{"compound": "AlAgAu2", "space_group": "C2/m", "system": "cell parameters taken from Au2AgZn", "method": "SevenNet-0 (machine-learned potential)", "remark": "doubtful: it relaxed to a cell whose proportions differ from the given one's by over 8%", "lowest zone-center optical phonon frequency (negative if imaginary) [cm⁻¹]": 68.75}
{"compound": "Al2GaNP2", "space_group": "Imm2", "system": "pressurized to 6 GPa", "method": "DFT-PBEsol", "lowest zone-center optical phonon frequency (negative if imaginary) [cm⁻¹]": 118.4, "orientation-averaged phonon thermal conductivity at room temperature [W/mK]": 31.07, "κl,avg (300 K, no isotope scattering) [W/mK]": 31.69}
{"compound": "orthorhombic IrV", "system": "-1.5% axial strain in the [100] direction", "method": "hybrid DFT (HSE06)", "lowest zone-center optical phonon frequency (negative if imaginary) [cm⁻¹]": 129.5}
{"compound": "AlZn2YMg", "space_group": "I-4m2", "system": "cell parameters taken from MgYZn2In", "method": "PET-OMat-S (machine-learned potential)", "lowest zone-center optical phonon frequency (negative if imaginary) [cm⁻¹]": 78.58}
{"compound": "BaSbBiO6", "space_group": "P312", "method": "r2SCAN+D3(BJ)-ATM", "lowest zone-center optical phonon frequency (negative if imaginary) [cm⁻¹]": 91.35, "relative permittivity εr (electronic contribution, averaged over directions)": 3.636, "long-wavelength refractive index n∞ averaged over polarisation directions": 1.907, "Δn (ne − no)": -0.226}
{"compound": "Cd2I3Cl3", "space_group": "C2", "system": "biaxially strained by +3% in the (001) plane, cell otherwise fixed", "method": "DFT-PBEsol", "lowest zone-center optical phonon frequency (negative if imaginary) [cm⁻¹]": 18.32, "relative permittivity εr (electronic contribution, averaged over directions)": 3.148, "long-wavelength refractive index n∞ averaged over polarisation directions": 1.774}
{"compound": "CuAu-I ordered GaInAs2", "method": "DFT (r2SCAN)", "remark": "doubtful: the differences between the cells may be largely numerical noise or rounding", "lowest zone-center optical phonon frequency (negative if imaginary) [cm⁻¹]": 70.81}
{"compound": "D022 Al3Ta", "space_group": "I4/mmm", "system": "-1% equibiaxial strain in (001)", "method": "BEEF-vdW", "lowest zone-center optical phonon frequency (negative if imaginary) [cm⁻¹]": 159.9}
{"compound": "ZnCuY4", "space_group": "P4/mmm", "method": "hybrid DFT (HSE06)", "lowest zone-center optical phonon frequency (negative if imaginary) [cm⁻¹]": 55.60}
{"compound": "Al4V3", "space_group": "Immm", "method": "DFT (r2SCAN)", "lowest zone-center optical phonon frequency (negative if imaginary) [cm⁻¹]": -115.9}
{"compound": "Ga2HgSeTe3", "space_group": "P1", "method": "DFT (r2SCAN)", "lowest zone-center optical phonon frequency (negative if imaginary) [cm⁻¹]": 39.71}
{"compound": "Bi3AuCo", "space_group": "P2_1/m", "method": "DFT-PBEsol", "lowest zone-center optical phonon frequency (negative if imaginary) [cm⁻¹]": 32.71}